DFT results

crystal	space group	case	theory	result	measured
orthorhombic lithium orthotitanate	No. 63	-	DFT (PBE)	volumetric mass density 2.53 g cm⁻³; energy relative to competing phases -23 meV atom⁻¹; atomisation energy per atom 5.10 eV per atom	-
cubic Ca-Au-Bi compound Ca2AuBi	No. 225	-	DFT (r2SCAN)	volumetric mass density 7.42 g cm⁻³; energy relative to competing phases 3 meV atom⁻¹; atomisation energy per atom 3.40 eV per atom; density of states at the Fermi level 0.00 per eV per atom	-
Tl3InCl6	P21/c	-	r2SCAN+rVV10	volumetric mass density 5.33 g cm⁻³; energy relative to competing phases 27 meV atom⁻¹; atomisation energy per atom 3.09 eV per atom	-
tetragonal strontium technetium cobalt silicide SrTcCoSi2	No. 129	-	DFT (r2SCAN)	volumetric mass density 5.66 g cm⁻³; atomisation energy per atom 4.84 eV per atom; density of states at the Fermi level 0.562 per eV per atom	-
hexagonal thallium iron telluride TlFe3Te3	No. 176	-	r2SCAN+rVV10	volumetric mass density 7.86 g cm⁻³; energy relative to competing phases 37 meV atom⁻¹; atomisation energy per atom 3.63 eV per atom; density of states at the Fermi level 0.65 per eV per atom	-
tetragonal sodium iron osmium arsenide Na4Fe2OsAs4	No. 121	-	r2SCAN+rVV10	volumetric mass density 5.27 g cm⁻³; atomisation energy per atom 3.52 eV per atom; density of states at the Fermi level 0.38 per eV per atom	-
Li5CuTl2Pb	P3m1	no spin	DFT (r2SCAN)	volumetric mass density 7.27 g cm⁻³; atomisation energy per atom 2.33 eV per atom; density of states at the Fermi level 0.24 per eV per atom	-
orthorhombic sodium gold oxide Na3AuO2	No. 72	-	DFT (r2SCAN)	volumetric mass density 5.70 g cm⁻³; energy relative to competing phases -45 meV atom⁻¹; atomisation energy per atom 3.26 eV per atom	-
orthorhombic iron monoboride	No. 63	-	DFT-LDA	volumetric mass density 7.50 g cm⁻³; density of states at the Fermi level 0.96 per eV per atom	FeB (Pnma): density 6.75 g/cm³
Bi13O12Cl15	P-1	no spin	r2SCAN+rVV10	volumetric mass density 6.64 g cm⁻³; atomisation energy per atom 3.62 eV per atom	-
monoclinic Gd3SbO3	No. 12	-	DFT (r2SCAN)	volumetric mass density 7.88 g cm⁻³; energy relative to competing phases 14 meV atom⁻¹; atomisation energy per atom 6.33 eV per atom	-
Ra4BiAsO	P4/nmm	-	DFT (r2SCAN)	volumetric mass density 7.13 g cm⁻³; energy relative to competing phases 44 meV atom⁻¹; atomisation energy per atom 3.50 eV per atom	-
Y2RhIn8	P4/mmm	-	DFT (r2SCAN)	volumetric mass density 7.73 g cm⁻³; energy relative to competing phases -2 meV atom⁻¹; atomisation energy per atom 3.53 eV per atom; density of states at the Fermi level 0.36 per eV per atom	-
trigonal CrMoVScC4	No. 156	without spin polarization	DFT (r2SCAN)	volumetric mass density 6.21 g cm⁻³; atomisation energy per atom 6.31 eV per atom; density of states at the Fermi level 0.497 per eV per atom	-
triclinic MoBrCl3	No. 2	-	r2SCAN+U+rVV10	volumetric mass density 3.64 g cm⁻³; energy relative to competing phases 125 meV atom⁻¹	-
orthorhombic dirubidium chromium tetrachloride	No. 64	-	r2SCAN+rVV10	volumetric mass density 3.06 g cm⁻³; energy relative to competing phases -8 meV atom⁻¹; atomisation energy per atom 3.51 eV per atom	Rb2CrCl4 (phase not stated): density 2.91 g/cm³